DFT results

At the transition-state theory on r2SCAN+rVV10 level, the reaction Ru(tmm)(CO)3 → Ru(tmm)(CO)2* + CO (Ru(tmm)(CO)3 = tricarbonyl(trimethylenemethane)ruthenium) at a full inhibitor layer of (3-aminopropyl)triethoxysilane (bound by APTES + H* → SiC7H18NO2* + C2H6O; 0.7 per nm²) on SiOCH, modeled as methylated amorphous SiO$_2$ with 2.8 Si-CH$_3$ and 1.4 OH per nm² (10 Pa gas pressure, 1.45 nm² cell) (remark: not checked against measurements; one patch of a glass that a learned potential made; the slab may have a lower form; with estimated vibrations) shows a log10 of the net rate per site in s⁻¹, ignoring competing reactions (150 °C) of -17.0, a log10 of the net rate per site in s⁻¹, ignoring competing reactions (250 °C) of -13.8 and a log10 of the net rate per site in s⁻¹, ignoring competing reactions (350 °C) of -11.7.